Computed values

At the PBE level, neutral interstitial H in monoclinic ordered Ge₀.₁₈₇₅Si₀.₈₁₂₅ (Cm, monoclinic) (Si-rich case, periodic cell with 32 atoms) shows an E_form of 1.5 eV.
According to SevenNet-0 (machine-learned potential), a neutral Sb-on-In antisite defect (next to 3 P and 1 Sb) in monoclinic ordered In₀.₇₅Ga₀.₂₅P₀.₇₅Sb₀.₂₅ (Pm, monoclinic) (32-atom simulation cell, with respect to the elemental phases) has an E_form of 0.8 eV.
At the PET-OMat-S (machine-learned potential) level, a neutral La vacancy in MgLaGa (P31m) (27-atom cell, from the pure elements) shows an E_form of 2.7 eV.
According to PET-OMat-S (machine-learned potential), a neutral N monovacancy (next to 4 In and 2 Sc) in triclinic ordered Sc₀.₅In₀.₅N (P-1, triclinic) (24-atom simulation cell, with respect to the elemental phases) has an E_form of 1.5 eV.
According to r2SCAN, neutral interstitial C in triclinic Al₁₀CuTa (P-1, triclinic) (36-atom simulation cell, with respect to the elemental phases) (remark: doubtful: it includes the strain energy of another functional's geometry) has an E_form of 1.0 eV.
At the rev-vdW-DF2 level, a neutral N monovacancy (site 2 of 2) in hexagonal BN (boron nitride) (P-6m2, hexagonal) (N-rich case, periodic cell with 36 atoms) shows an E_form of 8.1 eV.
At the rev-vdW-DF2 level, a neutral Te-on-Bi antisite defect in rhombohedral BiSnSbTe₄ (R3m, rhombohedral) (28-atom simulation cell, with respect to the elemental phases) shows an E_form of 1.2 eV.
At the LDA level, a neutral S vacancy (next to 3 Sn) in TiSn2S4Se2 (P-3m1) (36-atom cell, from the pure elements) (remark: doubtful: it includes the strain energy of another functional's geometry) shows an E_form of 1.9 eV.